Simulation summary

With PBE0@PBE, we obtain for Sb(Al)^{×} in ordered In0.5Al0.5Sb (R3m) (periodic cell with 28 atoms) a calculated largest gap near E_F of 1.440 eV and a calculated energy gap between occupied and unoccupied states of 1.440 eV.
With rSCAN, we obtain for rhombohedral LiNbO3 (R3c) a calculated largest gap near E_F of 3.916 eV and a calculated energy gap between occupied and unoccupied states of 3.916 eV. When it is measured, the band gap is 4.19 eV (ultraviolet reflectivity).
Calculations on N(P) (next to 2 Al and 2 Ga) in AlGa2P2As (Imm2) (1/10 substitution) with HSE06@PBE yield a calculated largest gap near E_F of 1.746 eV and a calculated energy gap between occupied and unoccupied states of 1.746 eV.
With HSE06@PBE, we obtain for V(N)^{×} in sinoite (Si2N2O) (periodic cell with 30 atoms) a calculated largest gap near E_F of 2.177 eV, a calculated energy gap between occupied and unoccupied states of 1.671 eV, a total spin moment per cell of 1 μ_B and a max. atomic spin moment m_s of 0.177 μ_B.
Calculations on V(S)^{×} (next to 1 Cd and 3 Zn) in ordered Cd0.75Zn0.25S0.5Se0.5 (P3m1) (periodic cell with 32 atoms) with HSE06@PBE yield a calculated largest gap near E_F of 1.699 eV and a calculated energy gap between occupied and unoccupied states of 1.699 eV.
With r²SCAN, we obtain for V(Na)^{×} in NaCdSb (Pnma) (periodic cell with 24 atoms) a calculated largest gap near E_F of 0.504 eV and a calculated energy gap between occupied and unoccupied states of 0.000 eV.
With optB88-vdW, we obtain for V(Ge)^{×} in ordered Ge0.5Si0.5O2 (Pmn21) (periodic cell with 48 atoms) (remark: doubtful: the moment doesn't fit the electron count, so bands are partly filled on this k-mesh) a calculated largest gap near E_F of 2.833 eV and a calculated energy gap between occupied and unoccupied states of 0.000 eV.
Calculations on Se(Br) in AuBr (Fddd) (biaxial ε_∥ = +2% on (110), doping level 1/16) with GGA-PBE yield a calculated largest gap near E_F of 1.572 eV and a calculated energy gap between occupied and unoccupied states of 0.400 eV.
Calculations on Ag substituting for Pb (next to 6 Te) in Pb2MgSeTe2 (P3m1) (1 in 8) with GGA-PBE yield a calculated largest gap near E_F of 0.843 eV and a calculated energy gap between occupied and unoccupied states of 0.000 eV.
Calculations on Na2CaOF2 (P4/mmm) with GGA-PBEsol yield a calculated largest gap near E_F of 2.169 eV and a calculated energy gap between occupied and unoccupied states of 2.169 eV.
With HSE06@PBE, we obtain for a neutral Al vacancy in wurtzite AlN (P63mc) (36-atom cell) a calculated largest gap near E_F of 3.221 eV, a calculated energy gap between occupied and unoccupied states of 0.912 eV, a total spin moment per cell of 3 μ_B and a max. atomic spin moment m_s of 0.223 μ_B. When undoped AlN (P63mc) is measured, the band gap is 6.1 eV.
With PBE+D3(BJ), we obtain for Bi(Se) in ordered InTe0.25Se0.25S0.5 (P3m1) (1/4 substitution) a calculated largest gap near E_F of 0.228 eV and a calculated energy gap between occupied and unoccupied states of 0.000 eV.
Calculations on ordered Li0.5Na0.5AgO (C2/c) with PBE0 yield a calculated largest gap near E_F of 2.874 eV and a calculated energy gap between occupied and unoccupied states of 2.874 eV.
Calculations on GaAl2P3 (Imm2) (under -2% of biaxial strain in the (100) plane ({110} on the underlying cubic axes)) with r²SCAN yield a calculated largest gap near E_F of 1.585 eV and a calculated energy gap between occupied and unoccupied states of 1.585 eV.
Calculations on Si substituting for Ga in Ga2MoO6 (P42/mnm) (1 in 8) with PBEsol0 (remark: doubtful) yield a calculated largest gap near E_F of 1.299 eV and a total spin moment per cell of 1 μ_B.
With PBE+D3(BJ), we obtain for As(S) (next to 1 Cd and 3 Mg) in ordered Mg0.5Cd0.5S (R3m) (1/14 substitution) a calculated largest gap near E_F of 1.481 eV and a calculated energy gap between occupied and unoccupied states of 0.174 eV.